Computed values

Task: estimate the PBEsol on HSE06 geometries result for Li on Ga's site next to Mn on Ga's site in wurtzite GaN (P63mc) (charge -2, spin 2, about Cs symmetry, nucleus: Ga with 4 N at 1.89 to 1.97 Å, 3.13 Å from the atom with the most spin, mean of 2 alike).
Answer: quadrupole coupling eQVzz/h of ⁶⁹Ga -20.6 MHz and net spin on the atom (in its Voronoi cell) 0.010 electrons

Task: estimate the HSE06 result for an Al substitutional on Ga next to a Mg substitutional on Ga in beta-gallium sesquioxide (charge 0, spin 1/2, on the Ga site with 6 O at a mean 2.00 Å and the Ga site with 6 O at a mean 2.00 Å, about C1 symmetry, nucleus: Ga with 4 O at 1.81 to 1.86 Å, 3.23 Å from the atom with the most spin).
Answer: quadrupole coupling eQVzz/h of ⁶⁹Ga 17.3 MHz, field-gradient asymmetry η 0.25, net spin on the atom (in its Voronoi cell) -0.002 electrons and net p spin on the atom (in its PAW sphere) -0.001 electrons